Calculated properties

[rev-vdW-DF2 on r²SCAN+rVV10 geometries] one Zn atom on free-standing pristine monolayer 1T-ZrS2 (remark: the same calculation in r2SCAN+rVV10 missed its lab check; may not be converged): Eb at the lowest-energy site, relative to the free atom (positive = bound) = -0.05 eV, energy of the transition state for crossing the sheet, with the free atom as zero = 2.54 eV
[r²SCAN+rVV10] single Co atom on freestanding pristine graphene (remark: this method missed its lab check): Eb at the lowest-energy site, relative to the free atom (positive = bound) = 0.82 eV, energy of the transition state for crossing the sheet, with the free atom as zero = 7.04 eV, most favourable site energy per Co atom relative to bulk Co = 4.07 eV, energy at the through-sheet saddle point with respect to bulk cobalt = 11.94 eV
[HSE06+rVV10 on r²SCAN+rVV10 geometries] isolated Ni atom on suspended single-layer h-BN containing a hexavacancy whose 6 edge atoms are each passivated by one H (remark: the same calculation in r2SCAN+rVV10 missed its lab check; the atom pulls one of the sheet's from its place): Eb at the lowest-energy site, relative to the free atom (positive = bound) = 0.77 eV, energy of the transition state for crossing the sheet, with the free atom as zero = -0.19 eV, lowest-energy-site energy with respect to an adatom on the pristine monolayer = -0.54 eV, ΔETS for passing through the sheet (ref. adatom on pristine sheet) = 0.04 eV
[RPBE on r²SCAN+rVV10 geometries] one K atom on a free-standing pristine SnS₂ monolayer with the octahedral 1T structure (remark: the same calculation in r2SCAN+rVV10 missed its lab check): Eb at the lowest-energy site, relative to the free atom (positive = bound) = 2.26 eV
[PBEsol on rescaled r²SCAN geometries] Cu (Fm-3m), Mo-P pair (Mo on Cu's site and P on Cu's site), 108-site supercell, 4.46 Å apart, on lattice sites 4.37 Å apart, sharing 2 host neighbours (remark: the same calculation in r2SCAN missed its lab check on indium's pairs in Cu and Ag): binding energy Eb (positive values indicate an attractive interaction) = 0.079 eV
[RPBE on r²SCAN+rVV10 geometries] one Ti atom on free-standing pristine monolayer 1T-HfS2 (remark: the same calculation in r2SCAN+rVV10 missed its lab check; may not be converged): Eb at the lowest-energy site, relative to the free atom (positive = bound) = 4.07 eV, energy of the transition state for crossing the sheet, with the free atom as zero = -1.11 eV
[RPBE on rev-vdW-DF2 geometries] one In atom on free-standing monolayer 1H-TaS2 with one S vacancy in the upper face (remark: the same calculation in r2SCAN+rVV10 missed its lab check; a site away from the opening is lower): Eb at the lowest-energy site, relative to the free atom (positive = bound) = 2.17 eV, lowest-energy-site energy with respect to an adatom on the pristine monolayer = 0.40 eV
[HSE06+rVV10 on r²SCAN+rVV10 geometries] lone bismuth atom on a free-standing one-layer GaSe membrane with one missing Se atom in the top face (remark: the same calculation in r2SCAN+rVV10 missed its lab check; may not be converged): Eb at the lowest-energy site, relative to the free atom (positive = bound) = 3.03 eV, energy of the transition state for crossing the sheet, with the free atom as zero = 0.73 eV, lowest-energy-site energy with respect to an adatom on the pristine monolayer = -2.75 eV, ΔETS for passing through the sheet (ref. adatom on pristine sheet) = 1.01 eV
[r²SCAN+rVV10] Cu single atom + V_S(top) in free-standing 1T-ZrS₂ monolayer (remark: this method missed its lab check): Eb at the lowest-energy site, relative to the free atom (positive = bound) = 3.31 eV, energy of the transition state for crossing the sheet, with the free atom as zero = -1.94 eV, most favourable site energy per Cu atom relative to bulk Cu = 0.83 eV, energy at the through-sheet saddle point with respect to bulk copper = 2.20 eV, lowest-energy-site energy with respect to an adatom on the pristine monolayer = -0.06 eV, ΔETS for passing through the sheet (ref. adatom on pristine sheet) = 1.31 eV
[r²SCAN+rVV10] one Al atom on a perfect, vacancy-free 1H-MoTe₂ ML sheet (freestanding) (remark: this method missed its lab check): Eb at the lowest-energy site, relative to the free atom (positive = bound) = 2.01 eV, energy of the transition state for crossing the sheet, with the free atom as zero = -0.01 eV, most favourable site energy per Al atom relative to bulk Al = 1.72 eV, energy at the through-sheet saddle point with respect to bulk aluminum = 3.72 eV
[rev-vdW-DF2 on r²SCAN+rVV10 geometries] one Al adatom on free-standing monolayer 1H-MoS₂ with one Mo replaced by Nb (remark: the same calculation in r2SCAN+rVV10 missed its lab check): Eb at the lowest-energy site, relative to the free atom (positive = bound) = 3.45 eV, energy of the transition state for crossing the sheet, with the free atom as zero = 1.74 eV, lowest-energy-site energy with respect to an adatom on the pristine monolayer = -1.95 eV, ΔETS for passing through the sheet (ref. adatom on pristine sheet) = 3.23 eV
[r²SCAN+rVV10] one Mn atom on free-standing monolayer h-BN with a six-atom hole (one ring) (remark: this method missed its lab check): Eb at the lowest-energy site, relative to the free atom (positive = bound) = 5.04 eV, most favourable site energy per Mn atom relative to bulk Mn = -1.58 eV, lowest-energy-site energy with respect to an adatom on the pristine monolayer = -4.87 eV
[rev-vdW-DF2 on r²SCAN+rVV10 geometries] one Au adatom on free-standing graphene with an isolated C vacancy at a biaxial tensile strain of 4% (remark: the same calculation in r2SCAN+rVV10 missed its lab check): Eb at the lowest-energy site, relative to the free atom (positive = bound) = 3.60 eV, energy of the transition state for crossing the sheet, with the free atom as zero = -2.25 eV, lowest-energy-site energy with respect to an adatom on the pristine monolayer = -3.15 eV, ΔETS for passing through the sheet (ref. adatom on pristine sheet) = -1.80 eV
[HSE06+rVV10 on r²SCAN+rVV10 geometries] isolated Y atom on suspended single-layer h-BN containing a hexavacancy whose 6 edge atoms are each passivated by one H (remark: the same calculation in r2SCAN+rVV10 missed its lab check): Eb at the lowest-energy site, relative to the free atom (positive = bound) = 0.88 eV, energy of the transition state for crossing the sheet, with the free atom as zero = -0.12 eV, lowest-energy-site energy with respect to an adatom on the pristine monolayer = -0.36 eV, ΔETS for passing through the sheet (ref. adatom on pristine sheet) = 0.40 eV
[HSE06+rVV10 on r²SCAN+rVV10 geometries] one Fe atom on free-standing graphene with a six-atom hole (one ring) whose 6 rim atoms each carry one H (remark: the same calculation in r2SCAN+rVV10 missed its lab check): Eb at the lowest-energy site, relative to the free atom (positive = bound) = 0.55 eV, lowest-energy-site energy with respect to an adatom on the pristine monolayer = -0.41 eV
[HSE06+rVV10 on r²SCAN+rVV10 geometries] single K atom on S-deficient freestanding monolayer 1H-WS₂, two neighbouring S atoms removed from the top surface (remark: the same calculation in r2SCAN+rVV10 missed its lab check): Eb at the lowest-energy site, relative to the free atom (positive = bound) = 2.93 eV, energy of the transition state for crossing the sheet, with the free atom as zero = 6.88 eV, lowest-energy-site energy with respect to an adatom on the pristine monolayer = -1.52 eV, ΔETS for passing through the sheet (ref. adatom on pristine sheet) = 8.28 eV